Calculated properties

formula; space group; case; theory; remark; result
bare monoclinic ZrO2(-111); -; ordered monolayer of the carboxylic acid C12H24O3 (R-COOH → RCOO* + H*, R = 11-hydroxyundecyl, H* on a surface anion), 2.25 molecules per nm², 1 per cell; rev-vdW-DF2; "this kind of calculation missed its lab check; such tilts were far too large"; tail-group tilt (from surface normal) 66 deg
beta-trisilicon tetranitride; No. 176; S_N center, charge -3, C1 but nearly Cs symmetry, atom: the defect's S, with 2 Si and 1 N as neighbours; HSE06 at r2SCAN's lattice; -; highest local vibrational mode (LVM) frequency with only this atom allowed to move 411 1/cm
hydroxylated monoclinic HfO2(-111), with 2.3 terminal OH and 2.3 bridging OH per nm²; -; "surface Hf atom (bonded to 6 O, and to Cl of the adsorbate; 1.5 Å below the adsorbate-free surface's top heavy atom; one of 2 alike) beside reacted SiMe2Cl2 (split into C2H6ClSi (on Hf and O) and Cl (on Hf)), coverage 0.76 per nm²"; r2SCAN+rVV10; other products may be lower; "shortest Hf-O bond distance 1.99 angstrom; longest Hf-O bond distance 2.43 angstrom; d(Hf–Cl_ads) 2.48 angstrom"
hydroxyl-terminated wurtzite ZnO(0001) with bridging OH at a surface density of 5.6 nm⁻²; -; "surface O atom (bonded to 2 H and Zn; donating an H bond to O; 0.6 Å above the adsorbate-free surface's top heavy atom) beside reacted trisilylamine (split into H8NSi3 (on O and Zn) and H (on Zn)), θ = 0.92 nm⁻²"; r2SCAN ΔSCF on r2SCAN+rVV10 geometries; "its lab check passed, but had no case like this; the slab has an unscreened polarization field; other products may be lower"; final-state contribution to the O 1s core-level shift relative to the substrate peak 1.89 eV
single-silanol-terminated (101) surface of α-cristobalite SiO₂ with a hydroxyl density of 4.9 nm⁻²; -; etch step (*O)SiF3 + HF(g) + NH3(g) → *OH + NH3(g) + SiF4(g) (HF breaking the last Si-O back bond, with NH3 as the proton's relay), simulation cell of 1.63 nm²; RPBE//r2SCAN+rVV10; "r2SCAN+rVV10 missed its lab check on barriers; a barrierless path may exist; a higher saddle may lie on the way; a lower path may exist; a proton is already shared or passed in the adsorbed state; the saddle covers only a later part of the step"; "reaction barrier measured from the adsorbed initial state 0.55 eV; ΔE_overall (maximum of later-state minus earlier-state energy, incl. desorption) 0.70 eV"
a-InGaZnO₄ (low density, 5.53 g/cc); -; "In atom (neighbours O at 2.06, 2.11, 2.19 and 2.28 Å; H at 1.80 Å; nearest metal Ga at 3.23 Å; 1.8 Å from the defect) at an O vacancy holding one H (charge 0; as H on metal; the missing O was bonded to 4 In; nearest metals In at 2.2 Å, In at 2.3 Å, In at 2.6 Å, In at 2.7 Å and Ga at 3.6 Å)"; LAK on r2SCAN geometries; "a learned potential made the glass; this form is never the stable one in HSE06"; "s-projected atomic spin population (PAW sphere) 0.010 electrons; p-projected spin density integrated over the atomic PAW sphere 0.011 electrons; net spin of d character in the atom's projector augmented-wave sphere 0.001 electrons"
the reaction Ru(hfac)2(CO)2* → Ru(CF3C(O)CC(CF3)O)(hfac)(CO)2* + H* on Ru(0001) precovered with 0.6 hfac per nm²; -; 1.59 nm² cell, hfac: hexafluoroacetylacetonate; harmonic transition-state theory on rev-vdW-DF2; "this method missed its lab check on clean surfaces' barriers; any barrier to entering the layer is left out; may be too fast, as any rise to the separated fragments isn't counted"; log10 of the reactive sticking coefficient at 300 °C, neglecting site blocking by the layer 0.0
Ir (iridium); No. 225; fluorine-oxygen complex with each atom occupying its own iridium vacancy in an off-centre position, 108 sites, F–O distance 2.69 Å, site-to-site distance 3.85 Å, 2 host atoms adjacent to both, F 3-fold and O 3-fold coordinated by Ir; PBEsol on rescaled r2SCAN geometries; "the same calculation in r2SCAN missed its lab check on indium's pairs in Cu and Ag; may include binding to the vacancies beside the guests; the interaction reaches far, so further shells and periodic images may matter"; E_b (positive if bound) 0.139 eV
wurtzite AlN; P63mc; Ga on Al's site next to a vacancy of N, charge -2, spin 1/2, about Cs symmetry, nucleus: Al with 3 N at 1.99 to 2.01 Å, with the most spin; r2SCAN on HSE06 geometries; the isotropic part lacks core polarization; "isotropic ²⁷Al HFCC 119 MHz; ²⁷Al anisotropic hyperfine constant b (A∥ = a + 2b) 12.5 MHz"
Al(CH₃CH(CH₂)CH₃)F₂* → Al(CH₃CH(CH₂)CH₃)F* + F* on the Al-terminated Ni₂Al₃(101̄1) surface; -; -; r2SCAN+rVV10//rev-vdW-DF2; this method puts whole depositions too far uphill; reaction energy with each species adsorbed separately 0.35 eV
a single Cu adatom at an A step (with a square microfacet) of Mg(0001); -; -; RPBE; the adatom is metastable, as it's lower once it enters or rearranges the surface; adatom energy at the step bottom relative to the terrace -0.697 eV
V₂AlC (vanadium aluminium carbide); No. 194; vacancy-assisted Be migration, substitutional on the Al site, paired with V_Al; r²SCAN; not checked against measurements; solute–vacancy binding energy (positive = attractive) -0.07 eV
aqueous H₂O₂ etch step on an oxidized Ti nitride surface (cluster Ti(OH)₃-NH₂, Ti-N bond broken, O-O bond kept); -; pathway with the entering group first bound to the metal, at 1 M etchant with 3 more explicit waters; LC-ωPBE-D3(BJ)/SMD//B3LYP-D4; "this method missed its lab check; in ωB97M-V/SMD it lies below a neighboring minimum, so is no barrier from that side; includes the metal's uptake of water; the metal may hold too few waters"; Gibbs free energy of TS3 (H transfer) relative to the separated reactants at 25 °C -10.2 kJ mol⁻¹
glassy In₂O₃; -; "O atom (bonded to 4 In; to 3 In without the defect; 2.45 Å from the defect) at an O vacancy holding one H (charge -1; as H on metal; the missing O was bonded to 3 In; nearest metals In at 1.7 Å, In at 1.9 Å, In at 2.2 Å, In at 3.3 Å and In at 3.7 Å)"; r²SCAN; "such values missed their lab check; a learned potential made the glass; the structure isn't a minimum in HSE06; it may ionize in a larger cell; metals trap two of the electrons, and in HSE06 such forms are almost never as stable as charge +1"; "¹⁷O quadrupolar coupling constant C_Q 2.87 MHz; asymmetry η_Q of the quadrupole coupling tensor 0.51"
substitutional Ga on an Al site near the amorphous Al₂O₃/amorphous InGa₃Zn₂O₈ interface; -; interface 2, depth 0.3 Å into a-Al₂O₃, 4 oxygen neighbors; HISS; "one site in one model; a metastable level in HSE06; the same calculation in HSE06 missed its lab check"; Fermi level above the amorphous InGa₃Zn₂O₈ VBM at which charge states +1 and 0 have equal formation energy 1.25 eV
the gas-phase protolysis BHCl2 + H2 → BH2Cl + HCl; -; -; PBE0-D3(BJ)//ωB97X-D3(BJ); the same calculation in ωB97M-V missed its lab check on activation energies; enthalpy of activation at 298 K (singlet pathway, from separated reactants) 123.0 kJ mol⁻¹
alpha-Al2O3; R-3c; Ca on Al's site next to Cl on O's site, in its lowest form at each charge; HSE06; "the supercell may bias an open shell's anisotropy; not checked against measurements"; "change in charged-state formation energy at E_F = VBM, q = +1, hydrostatic ΔV/V = -1.5% 554 meV; change in charged-state formation energy at E_F = VBM, q = +1, hydrostatic ΔV/V = +1.5% -546 meV; E_form(ε_biax = -2%) − E_form(ε_biax = 0), (001) plane, q = +1, E_F = E_V 1316 meV; E_form(ε_biax = +2%) − E_form(ε_biax = 0), (001) plane, q = +1, E_F = E_V -1071 meV; formation enthalpy change of the defect in charge state +1 with uniaxial loading along [100] to -1% strain, preferred orientation, Fermi energy at the valence-band edge 178 meV; formation enthalpy change of the defect in charge state +1 with uniaxial loading along [100] to +1% strain, preferred orientation, Fermi energy at the valence-band edge -230 meV"
amorphous In-Ga-Zn-O (In:Ga:Zn = 1:2:1); -; "Ga atom (bonded to 4 O; 3.88 Å from the defect) at interstitial H (charge -1; as H on metal; nearest metals In at 1.7 Å, Ga at 2.5 Å, Ga at 3.1 Å, Ga at 3.1 Å and In at 3.2 Å)"; r²SCAN; "not checked against measurements; a learned potential made the glass; usually not the lowest form at this charge; without the cell's charged background, about 0.2 eV higher per unit of positive charge; with the core hole its sign may differ"; "initial-state ΔBE(Ga 1s) vs. the Ga mean in the defect-free film -0.14 eV; initial-state Ga 1s core-level shift (CLS) from the same atom's binding energy in the pristine structure -0.03 eV"
amorphous In-Ga-Zn-O (In:Ga:Zn = 3:2:1); -; "O atom (of a hydroxyl; neighbours In at 2.16 Å (which has 6 O), In at 2.30 Å (5 O), In at 2.37 Å (6 O); H at 0.979 Å; 0.98 Å from the defect) at interstitial H (charge +1; as a hydroxyl; nearest metals In at 2.5 Å, In at 2.5 Å, In at 2.6 Å, In at 3.1 Å and Ga at 3.3 Å), 1 eV smearing, energy calibration from the experimental ZnO peak position"; r2SCAN with a full core hole; "such values missed their lab check; a learned potential made the glass"; "oxygen K-edge XAS onset (0.25 Mb cross-section threshold) 533.27 eV; centroid energy of the O K-edge absorption spectrum between 528 and 548 eV 539.23 eV; O K-edge XAS peak position (1st of 2 peaks) 536.7 eV; position of the 2nd of 2 oxygen K-edge absorption peaks 539.5 eV"
Mo substituting for Ir at the Σ5 (310)[001] symmetric tilt grain boundary in CsCl-type IrAl; -; one solute atom per 0.85 nm²; r²SCAN; not checked against measurements; segregation energy at the most stable site, relative to a substitutional site in bulk IrAl (negative = favorable segregation) -0.03 eV
gaseous GaCl2(AsH3); -; name: (arsine)dichlorogallium; binary-encounter-Bethe (BEB) theory on G0W0 levels//ωB97X-D3(BJ); this method missed its lab check; maximum total electron-impact ionization cross section 15.5 Å²
hexagonal boron nitride; -; nearest-neighbor Al_B–N_B pair, at the measured lattice, charge +1, spin 1/2, about C1 symmetry, nucleus: B with 3 N at 1.43 to 1.47 Å, 2.48 Å from the atom with the most spin; HSE06; -; "¹¹B quadrupolar coupling constant C_Q 3.46 MHz; asymmetry of the EFG tensor 0.33; atomic spin population (Voronoi partitioning) 0.011 electrons; p-projected spin magnetization within the atom's PAW sphere 0.003 electrons"
amorphous oxide of In and Zn in the atomic ratio 1:3; -; "Zn atom (bonded to 4 O; 2.95 Å from the defect) at an O vacancy holding one H (charge +1; as H on metal; the missing O was bonded to 4 Zn; nearest metals Zn at 1.9 Å, Zn at 2.0 Å, Zn at 2.0 Å, Zn at 3.0 Å and Zn at 3.5 Å)"; HSE06 on r2SCAN geometries; "such values missed their lab check; a learned potential made the glass"; ⁶⁷Zn NQCC (C_Q) 31.2 MHz
Cl-covered Si(111); -; reaction GeH2(g) + Cl* → GeH2Cl* (insertion in a surface bond) at a surface Si atom, 1.15 nm² cell; r2SCAN+rVV10; -; change in the cell's outward dipole with the products adsorbed, from the surface before the step -0.06 e Å
beta-gallium sesquioxide; -; nearest-neighbor Mg_Ga–Zn_Ga pair, charge -1, spin 1/2, on the Ga site with 4 O at a mean 1.84 Å and the Ga site with 6 O at a mean 2.00 Å, about C1 symmetry, nucleus: Ga with 4 O at 1.83 to 1.86 Å, 3.3 Å from the atom with the most spin; r2SCAN on HSE06 geometries; "the isotropic part lacks core polarization; in a test radical the isotropic part was over 25% off the all-electron value"; "⁶⁹Ga isotropic hyperfine coupling -21.5 MHz; ⁶⁹Ga anisotropic hyperfine parameter b (A∥ = a + 2b) 0.63 MHz"
attack of aqueous F⁻, accompanied by NH₄⁺, on SiGe (modeled by the GeH(SiH₃)(OH)-SiH₃ cluster) with rupture of the Ge–Si bond; -; extra explicit H2O: 3, etchant: 1 mol/L, preassociated, pathway: direct, no adduct; ωB97M-V/C-PCM//B3LYP-D4; this method missed its lab check; "reactant-complex free energy at 25 °C, referenced to the free reactants 24.8 kJ mol⁻¹; relative Gibbs energy ΔG of the intermediate (bond cleaved, incoming group bound to the central atom, 25 °C, separated reactants as zero) 130.2 kJ mol⁻¹; Gibbs free energy change from the isolated reactants to the second transition state (hydrogen transfer) at 25 °C 131.6 kJ mol⁻¹; relative Gibbs energy of the post-reaction complex (25 °C, separated reactants as zero) 7.5 kJ mol⁻¹"
Mn at the Σ9 (221)[1-10] symmetric tilt grain boundary in bcc Mo; -; substituting for Mo, 1.12 solute atoms per nm²; r2SCAN + Landauer transport; "this method missed its lab check on pure metals' clean boundaries; what a magnetic solute adds depends strongly on the functional; the functionals differ on the solute's moment; may not be converged"; "specific resistance, ↑ spin channel only 1.72 fΩ m²; AR_↓ 1.73 fΩ m²"
amorphous oxide of In and Ga in the atomic ratio 2:1; -; "In atom (bonded to 5 O; to 6 O without the defect; 3.58 Å from the defect) at an O vacancy (charge 0; the missing O was bonded to 2 In and 1 Ga; nearest metals In at 1.7 Å, In at 1.9 Å, Ga at 2.0 Å, In at 3.6 Å and In at 3.8 Å)"; r²SCAN; "such values missed their lab check, which had only other elements; a learned potential made the glass"; "¹¹⁵In nuclear quadrupole coupling constant (C_Q) 363 MHz; asymmetry η_Q of the quadrupole coupling tensor 0.08"
Ta2AlC; P63/mmc; N migration by the interstitial mechanism, in the fastest direction, within the (001) plane, under 1 bar each of NH3 and H2, as if the solution stayed dilute and no compound formed; r2SCAN + harmonic transition-state theory; "not checked against measurements; one saddle of the network is mostly a move of host atoms, with an assumed prefactor; beyond the dilute limit, so only a formal value"; "log10 permeability in atoms/(m·s) at 100 °C -1.4; log10 permeability in atoms/(m·s) at 400 °C 9.7; log10 permeability in atoms/(m·s) at 800 °C 15.1"
Ni₂Si (dinickel silicide); No. 62; Br at a vacancy trap on the Si sublattice, Br at a site neighboring 10 Ni; r²SCAN; -; "d_min(Br-Ni) 2.36 angstrom; d(Br–V_Si) with the vacancy at the nearest ideal Si site 0.09 angstrom"
HfZrO4; Pc; La on Zr's site next to Ti on Hf's site, polar orthorhombic phase, Hf and Zr in alternate (001) planes, charge 0, spin 1/2, about C1 symmetry, nucleus: O with 1 Ti at 1.92 Å, 1 O at 2.13 Å, 1 Zr at 2.13 Å and 1 La at 2.39 Å, 2.13 Å from the atom with the most spin; DD-PBE0 on HSE06 geometries; a lower, rearranged state exists; "isotropic part of the ¹⁷O hyperfine tensor -52.2 MHz; anisotropic part b of the ¹⁷O hyperfine interaction (A∥ = a_iso + 2b) -65.4 MHz; ¹⁷O C_Q -6.31 MHz; atomic spin population (Voronoi partitioning) 0.401 electrons"
alpha-calcium difluoride; -; nearest-neighbor O_F–O_F pair, +1 charge state, mmm symmetry; RPBE at r2SCAN's lattice; -; d(O–O) at the defect 1.354 angstrom